First-principles data

* ScCuOSe (P222_1): r2SCAN c-axis electron effective mass 0.78 m_e, electron effective mass along the a axis 0.95 m_e, conduction-band effective mass along b 2.4 m_e
* Sr2Re6S11 (R-3c): r2SCAN m_n* parallel to the (001) plane 5.3 m_e, c-axis electron effective mass 4.1 m_e
* C15H16AlN3O (P-1): r²SCAN+rVV10 conduction-band effective mass at 5° from the c axis 1.7 m_e, electron effective mass at 12° from the normal to the bc plane 11 m_e, effective electron mass at 22° to the [1−10] direction 23 m_e
* Ni3Rb2Se4 (Fmmm): r²SCAN+rVV10 electron effective mass along the a axis 0.69 m_e, c-axis electron effective mass 1.1 m_e, conduction-band effective mass along b 1.9 m_e
* C17H19ClN2O (P-1): r²SCAN+rVV10 electron effective mass along the a axis 4.2 m_e, effective mass of electrons (4° from the normal to the a–c plane) 31 m_e
* CaMnTi8P12O48 (R-3): r²SCAN+U c-axis electron effective mass 39 m_e
* CeOBr (P4/nmm): r²SCAN+rVV10 m_n* parallel to the (001) plane 1.6 m_e, c-axis electron effective mass 4.5 m_e
* PuRhSr2O6 (P2_1/c): r2SCAN electron effective mass in a direction tilted 9 degrees from the perpendicular to the ab plane 4.3 m_e, conduction-band effective mass along b 12 m_e, m_e* at 9° from a 21 m_e
* Bi2Ge2Te5 (R3m): r²SCAN+rVV10 m_n* parallel to the (001) plane 0.26 m_e, c-axis electron effective mass 0.37 m_e
* Li2KPSe4 (I-42m): r²SCAN+rVV10 m_n* parallel to the (001) plane 0.59 m_e, c-axis electron effective mass 0.48 m_e
* MnBe2F6 (C2/c): r²SCAN+U effective electron mass at 13° to the [10−1] direction 0.65 m_e, effective electron mass at 22° to the [101] direction 0.66 m_e, conduction-band effective mass along b 0.67 m_e
* SnCeK2Se4 (P2/m): r²SCAN+rVV10 conduction-band effective mass along b 14 m_e